First-principles data

TiTa4W (space group No. 12) by r²SCAN -> Fermi-level DOS including spin-orbit effects 1.18 per eV per atom, atomisation energy per atom including spin-orbit effects 7.05 eV per atom
SnSbP (space group No. 12) by HSE -> calculated electronic band gap 0.0 eV